| crystal | case | method | remark | O–H bond length in the adsorbate [angstrom] |
|---|---|---|---|---|
| CH3CHOH on the (110) surface of molybdenum precovered with 5.3 bromine atoms per nm² | A = 1.12 nm² | rev-vdW-DF2 | the layer rearranges into a higher form than its reference, and a lower one may exist | 0.98 |
| W(OH)Cl4 on Si-terminated tetragonal WSi2(112) | - | rev-vdW-DF2 | the surface itself rearranges; some starts fell apart, so it may be short-lived | 0.98 |
| CHCH2OH adsorbed on Ru(0001) | - | rev-vdW-DF2 | - | 0.98 |